Computed values

gas-phase reaction ZnMeBr → ZnBr + Me by CCSD(T)//PBE0-D3(BJ) (remark: the same calculation in ωB97M-V missed its lab check) => ΔH_diss(298 K) of the bond 322.5 kJ mol⁻¹
Cl at the asymmetric 52.2° grain boundary (3 -4 0)/(2 -11 10) (Σ75) in CsCl-type NiAl, lowest arrangement found, 3.25 solute atoms per nm² by PBEsol + Landauer transport (remark: the same calculation in r2SCAN missed its lab check on pure metals' clean boundaries; the solute changed the boundary's structure; a lower structure may exist; may not be converged) => RA_doped − RA_clean 0.357 fΩ m², resistance–area product (RA) 1.05 fΩ m², mean electron reflection probability for incidence from the (3 4̄ 0) grain 51.8 %, mean electron reflection probability for incidence from the (2 1̄1 10) grain 52.1 %, ballistic Landauer conductance per unit area 0.4967 ×10¹⁵ S/m²
TaAs (I4₁md, tetragonal), free-standing 1.8 nm thick (112) film, 16 atomic layers, unlike faces with the top one Ta-terminated, 300 K, current along [11-1] by PBEsol + non-self-consistent spin-orbit coupling on rescaled r²SCAN geometries (remark: not checked against measurements; functionals differ widely on its moments; run without spin, though it may be magnetic) => conductance per unit width in the ballistic limit 3.41 G₀/nm, ballistic conductance normalised to cross-sectional area 0.148 ×10¹⁵ S/m², ballistic conductance per unit area relative to bulk 6.37, fraction of bulk conductivity at the same constant scattering time 3.69
clean W(110) surface, C atom (in C4H10Ga; bonded to 3 H and C; C-C 1.53 Å) of reacted GaEt3 (split into C4H10Ga (on W) and C2H5 (on W)), coverage 0.88 per nm² by r²SCAN ΔSCF on r²SCAN+rVV10 geometries (remark: its lab check passed, but had no case like this; other products may be lower; a charge-transfer final state, so the main line may lie higher) => Fermi-referenced C 1s XPS binding energy calibrated to a single measured peak 284.64 eV
InP (F-43m), Se on P's site at the intrinsic stacking fault on (111), charge +1, relative to its site in the bulk on the polar fault's lower-energy side by HSE06 on r²SCAN geometries (VASP) (remark: not checked against measurements; uncertain by about 0.005 eV from the potential step across the fault) => site energy E_site in hexagonal (ABA) stacking at a distance of 0.4 Å from the central plane of the fault in the anion-face direction 0.011 eV, E_site at d = 3.0 Å from the fault center (cation-face side, hexagonal layer) -0.007 eV
free-standing monolayer h-BN hosting C at one B site beside one missing N atom by hybrid DFT (HSE06) (remark: the conduction band edge is a weakly bound state; an unsure charge correction; such values missed their lab check) => (−/2−) level's depth below the conduction band minimum -0.51 eV
amorphous indium zinc oxide (In:Zn = 1:3 in atomic ratio) with interstitial oxygen, at a site where it rests at charge 0 as a peroxide ion, with O bonded to Zn at 1.94 Å, Zn at 2.08 Å, Zn at 2.15 Å, and O bonded to Zn at 1.99 Å, Zn at 2.14 Å, Zn at 2.29 Å by hybrid DFT (HSE06) (remark: a learned potential made the glass; not checked against measurements, and a related check on crystals missed; a single hole may be bound too weakly; one site in one model; includes a lasting rearrangement of the glass; a lower form of another sort isn't counted) => (0/−) level's depth below the conduction band minimum -0.25 eV, (−/2−) level's depth below the conduction band minimum 1.28 eV, acceptor ionization energy (0/−) 2.32 eV, (−/2−) level relative to the valence band maximum 0.78 eV
solid Co(tBu-amd)2, molecular crystal, space group Aea2, 2 formula units per primitive cell by rev-vdW-DF2 => ρ_calc 1.166 g/cm^3, lattice constant along the shortest cell axis 11.380 Å, length of the second-longest crystallographic axis 13.498 Å, largest of the lattice parameters a, b and c 14.742 Å, lowest optical phonon frequency at Γ 36 cm⁻¹
gaseous Ru(OH)2, name: dihydroxoruthenium by r²SCAN-D4//ωB97X-D3(BJ) => electronic energy of the S = 1 state relative to the S = 2 state 0.58 eV
MnCl₂ (bulk) (R-3m), etch reaction MnCl2(s) + 2 NH3(g) → MnCl2(NH3)2(g) by r²SCAN+rVV10 => overall reaction energy per atom removed 0.26 eV
initially bare monoclinic HfO2(-111), after replacing 3.1 O per nm² by S, 1.31 nm² cell by r²SCAN+rVV10 => mean Bader charge per added sulfur atom bonded to 3 Hf -1.21 e, d(S-Hf), mean for added S bonded to 3 Hf 2.588 Å
encounter complex of NbI₅ and SiH₂ preceding the gas-phase insertion that yields Nb(SiH₂I)I₄, singlet by ωB97M-V//ωB97X-D3(BJ) (remark: not checked against measurements) => relative enthalpy at 298 K (vs. separated reactants) -131.0 kJ mol⁻¹
Rh(cyclo[CCHCHCHCH])(C2H4)2 adsorbed on Rh(111) by rev-vdW-DF2 => shortest bond from adsorbate Rh to surface Rh 2.63 Å, shortest interfacial C–Rh bond, adsorbate C to surface Rh 2.05 Å, maximum Rh–C bond distance in the adsorbate 2.20 Å, longest C-C bond length in the adsorbate 1.49 Å
4H-SiC, interstitial Fe atom (Feᵢ), 4H polytype, charge +1, spin 3/2, about C3v symmetry, nucleus: Si with 4 C at 1.81 to 2.01 Å and 1 Fe at 2.15 Å, 2.15 Å from the atom with the most spin, mean of 3 alike by hybrid DFT (HSE06) => net spin within the atom's Voronoi cell 0.009 electrons, s contribution to the site's PAW-sphere spin magnetisation -0.003 electrons, atomic p spin population ρ_p (PAW sphere) 0.008 electrons, N_d↑ − N_d↓ in the atom's PAW sphere -0.004 electrons
c-In₂O₃, Y on the In site (Y_{In}), charge +1, spin 1/2, on the In site with 6 O at a mean 2.19 Å, about C2 symmetry, nucleus: O with 4 In at 2.11 to 2.25 Å, 2.9 Å from the atom with the most spin, mean of 2 alike by r²SCAN on HSE06 geometries (remark: in a test radical the isotropic part was over 25% off the all-electron value) => isotropic ¹⁷O hyperfine constant A_iso -1.94 MHz, axial component of the ¹⁷O hyperfine tensor, (A∥ − A_iso)/2 -6.18 MHz
clean Ir(111) surface, surface Ir atom (bonded to 9 Ir, and to N of the adsorbate; 0.1 Å above the adsorbate-free surface's top heavy atom; one of 3 alike) beside intact adsorbed NO, coverage 0.98 per nm² by PBEsol ΔSCF on r²SCAN+rVV10 geometries => Fermi-referenced Ir 4f7/2 XPS binding energy calibrated to a single measured peak 60.54 eV, Ir 4f7/2 binding energy shift relative to the substrate peak -0.27 eV
fourth transition state in the aqueous cleavage of the Si-Ge bond of Si(GeH3)2(OH)-GeH3 (a cluster model of SiGe) by HF2⁻, 3 further explicit waters, etchant at 1 mol/L, associative path; at this point: H transfer by B3LYP-D4/C-PCM => Si-Ge bond distance (bond to the leaving group) 6.010 Å, absolute value of the imaginary frequency 799 cm⁻¹
clean NiSi(010) surface (indexed in Pnma with b as the shortest axis), surface Si atom (bonded to 4 Ni, and to C of the adsorbate; 0.1 Å above the adsorbate-free surface's top heavy atom) beside intact adsorbed CF, coverage 0.89 per nm² by RPBE ΔSCF on r²SCAN+rVV10 geometries (remark: its lab check passed, but had no case like this; the thin slab distorts; the surface is metastable, as it has a lower form; a bond of the surface opens) => Fermi-referenced Si 2p3/2 XPS binding energy calibrated to a single measured peak 99.27 eV, Si 2p3/2 binding energy shift relative to the substrate peak -0.41 eV
amorphous-phase InGaZnO₄, O atom (of a hydroxyl; neighbours Ga at 2.09 Å (which has 5 O), In at 2.11 Å (5 O), Zn at 2.23 Å (5 O); H at 0.991 Å; 0.99 Å from the defect) at interstitial H (charge +1; as a hydroxyl; nearest metals In at 2.5 Å, Ga at 2.6 Å, Ga at 2.7 Å, Zn at 2.7 Å and In at 3.0 Å) by LAK with a full core hole on r²SCAN geometries (remark: such values missed their lab check; a learned potential made the glass) => O K-edge absorption onset shift relative to the same atom without the defect 2.01 eV, O K-edge absorption centroid shift relative to the same atom without the defect 0.85 eV
the reaction CO2* → CO* + O* on Ru(0001) precovered with 5.9 O per nm², 1.02 nm² cell by harmonic transition-state theory on r²SCAN+rVV10//rev-vdW-DF2 (remark: the same calculation in rev-vdW-DF2 missed its lab check on clean surfaces' barriers; the barrier may be too high, as the path starts above the reactants' lowest state) => decadic logarithm of the forward rate coefficient in s⁻¹ at 200 °C 2.7, decadic logarithm of the forward rate coefficient in s⁻¹ at 300 °C 4.2, decadic logarithm of the forward rate coefficient in s⁻¹ at 400 °C 5.3, log10 of the reverse rate constant in s⁻¹ at 300 °C, per site at unit coverages -2.2, log10 of the reactive sticking probability at 300 °C, assuming no blocking by the layer -6.4
amorphous In-Ga-Zn oxide (In:Ga:Zn = 2:2:1), O atom (bonded to 4 In; 3.02 Å from the defect) at interstitial H (charge -1; as a hydroxyl; nearest metals In at 2.6 Å, Ga at 2.7 Å, In at 2.8 Å, In at 2.9 Å and In at 2.9 Å) by DFT (r2SCAN) (remark: not checked against measurements; a learned potential made the glass; the structure isn't a minimum in HSE06; metals trap two of the electrons, and in HSE06 such forms are almost never as stable as charge +1; includes a lasting rearrangement of the glass; without the cell's charged background, about 0.2 eV higher per unit of positive charge; with the core hole its sign may differ) => O 1s XPS binding energy shift (initial-state approximation) referenced to the mean of all O sites in the defect-free film -0.15 eV, change in the atom's initial-state O 1s binding energy on introducing the defect -0.09 eV
organosilicate glass (SiCOH) with two methyl groups to three Si (modelled as Si27C18O45H54), reaction Si-CH3 + H2 → Si-H + CH4 of one molecule with one Si-CH3 bond, lowest found in a search over such bonds by rev-vdW-DF2 on r²SCAN+rVV10 geometries (remark: barely checked against measurements; the glass is a bond-switching model; probably about 0.2 eV too low, to judge by coupled cluster on molecules) => reaction barrier measured from the free molecule and the empty glass 2.80 eV
tetragonal Hf₀.₅Zr₀.₅O₂:Si (P42/nmc, Si at 6.25% of cations), clamped to the polar phase's (111) plane at +1% biaxial strain, in its own lowest orientation, one quasi-random Hf15Zr15Si2O64 cell by r²SCAN+rVV10 (remark: the tetragonal cell is distorted, and is tetragonal only on average) => average Bader charge of Si 3.31 e, average Bader charge of Hf 2.73 e, average Bader charge of Zr 2.70 e, average Bader charge of O -1.38 e
C in place of one Ti atom 2.2 Å below the Ti(0001) surface by BEEF-vdW on rescaled rev-vdW-DF2 geometries (remark: the same calculation in rev-vdW-DF2 missed its lab check on pure metals; magnetic, but relaxed without spin; a whole plane shifted sideways, so it may depend on the slab's size; metastable, as a structure with a displaced host atom lies over 1 eV lower) => substitution energy of C for Ti (C referenced to gas-phase CH₄ minus 2 H₂, Ti to solid Ti) 2.01 eV